Simulation summary

DFT (r2SCAN) run on W-Mo compound WMo7 (#166) finished: ωp = 7.39 eV, RMS Fermi velocity = 7.98 ×10⁵ m/s, electrical resistivity times electron MFP = 8.00 ×10⁻¹⁶ Ω m², min. plasma freq. = 7.38 eV, largest principal value of ωp = 7.41 eV, ρ × λ (best axis) = 7.93 ×10⁻¹⁶ Ω m²
r²SCAN+U run on calcium manganese oxide (Ca4Mn2O7) (#64) finished: EFG Vzz (Ca) = -3.96 ×10²¹ V/m², ηQ(Ca) = 0.50, modulus of the calcium nuclear quadrupole coupling e²Qq/h = 3.91 MHz, highest-frequency Ca NQR line = 0.816 MHz, EFG Vzz (Mn) = -2.64 ×10²¹ V/m², ηQ(Mn) = 0.83